DFT results

Within PET-OMat-S (machine-learned potential), ZrTaNb2Ge2 (P4mm) is found to have a lowest ω_opt(Γ) (< 0 if imaginary) of 83.91 1/cm.
NbV3Ni8 (Immm, no. 71) (+0.5% equibiaxial strain in (001)) was studied in PBEsol, where its lowest ω_opt(Γ) (< 0 if imaginary) equals -75.44 1/cm.
TiAl3-type TaNi3 was studied in BEEF-vdW, where its lowest ω_opt(Γ) (< 0 if imaginary) equals 156.4 1/cm.
Within r2SCAN, Cd2Mg5S7 (R3m) is found to have a lowest ω_opt(Γ) (< 0 if imaginary) of 27.56 1/cm, a mean high-frequency relative permittivity of 4.186, a directionally averaged long-wavelength refractive index of 2.046 and a Δn (n_e − n_o) of -0.012.